First-principles data

formula, space group, theory, density [g/cm³], energy above competing phases [meV/atom], cohesive energy [eV/atom]
NaSnCl3, R3c, r2SCAN+rVV10, 2.91, 31, 3.27